reaction Ir(hfac)(CO)2* + O* → Ir(CO)2* + CF3C(O)2CHC(CF3)O* on Ir(211) precovered with 5.5 O per nm², 1.82 nm² cell, hfac: hexafluoroacetylacetonate by RPBE//rev-vdW-DF2 (remark: the layer rearranges into a higher form than its reference, and a lower one may exist; the barrier may be too high, as the path starts above the reactants' lowest state; the search may have missed a lower arrangement of the layer; the barrier may be too low, as DFT didn't follow the whole path; DFT didn't follow the whole path) => E_act vs. separately adsorbed reactants 1.25 eV
the reaction (CH3)3CNH2* + O* → CH3C(CH2)(CH3)NH2* + OH* on Ru(0001) precovered with 9.8 O per nm², 1.02 nm² cell by rev-vdW-DF2 (remark: this method missed its lab check on clean surfaces' barriers) => E_act vs. separately adsorbed reactants 1.71 eV, difference in gas-referenced transition-state energy between the covered and clean surfaces (covered − clean) 0.95 eV
reaction Mo((CH3)3CN)2Cl* + Al(CH3)3Cl* → Mo((CH3)3CN)2(CH3)Cl* + Al(CH3)2Cl* on Mo(110) by RPBE//rev-vdW-DF2 (remark: a pose with a barely broken bond is lower; the path may rise further; a lower minimum lies just before the saddle; only an estimate, as no saddle converged; further bonds break past the saddle) => E_act vs. separately adsorbed reactants 1.01 eV
the reaction CHCHCHCHCC* + O* → CCHCHCHCC* + OH* on Rh(100) by rev-vdW-DF2 (remark: this method missed its lab check) => E_act vs. separately adsorbed reactants 0.90 eV